First-principles data

Calculations on Si2H2Cl4 in #14 (at 6 GPa) with DFT (LDA) yield a lowest optical phonon frequency at Γ (imaginary shown as negative) of 60.55 cm^-1.

Calculations on V4MnMo3 in #123 (P4/mmm order with 50% unlike pairs) with optB88-vdW (remark: doubtful: it includes the strain energy of another functional's geometry) yield a configurational energy (Im-3m ordering taken as zero) of -3.044 meV/atom.

Calculations on MgCd3Se4 in C2/m (+2% uniaxial strain along [100]) with DFT (PBEsol) yield a density of electronic states g(E) within roughly 0.2 eV on either side of the Fermi level of 0.143 states/eV per atom, an E_strained − E_unstrained of 2.084 meV/atom and a uniaxial tensile stress (negative in compression) of 1.623 GPa.

With EAM (force field), we obtain for TaW5Ti in Fmm2 a cell volume per atom of 16.4 A^3/atom.

With vdW-DF-cx, we obtain for Zr4TaN4 in #87 a calculated band-gap energy of 0.00 eV.

With PET-OMat-S (machine-learned potential), we obtain for InAlSb2 in #156 a cell volume per atom of 33.3 A^3/atom.

Calculations on MgZnS2 in #115 (+1.5% biaxial strain in the (001) plane) with DFT (PBEsol) yield a (001) out-of-plane strain of -1.980 %.

With EAM (force field), we obtain for Ni3Co in #194 (+2.4% biaxial strain in the (0001) plane) an E_strained − E_unstrained of 13.71 meV/atom and an average in-plane stress (tensile positive) of 7.747 GPa.

With DFT (r2SCAN), we obtain for Ba3As2Si2 in #71 a ΔHf of -0.75 eV per atom.

With hybrid DFT (HSE06), we obtain for Pb2TiBiSe6 in #148 a calculated band-gap energy of 0.00 eV.

With GAM, we obtain for Ta4RuCo7 in #10 (+2.4% biaxial strain in the (001) plane) a magnetization M of 0.72 Bohr magnetons per atom.

Calculations on Na3TaF8 in #15 (at 2 GPa) with hybrid DFT (HSE06) yield a calculated band-gap energy of 6.71 eV.

With PET-MAD-S 1.6 (machine-learned potential), we obtain for In3Ga4P3Sb4 in #160 (remark: without LO-TO splitting) a highest-frequency Γ mode without LO–TO splitting of 345 cm^-1.

Calculations on RhGa2Al6 in #189 with mBEEF yield a ΔHf of -0.33 eV per atom.

Calculations on Ga6AsP5 in #146 with hybrid DFT (HSE06) yield a calculated min. direct gap of 2.055 eV.

Calculations on Ba2MgHgAs4 in I-4m2 with mBEEF yield a ΔHf of -0.80 eV per atom.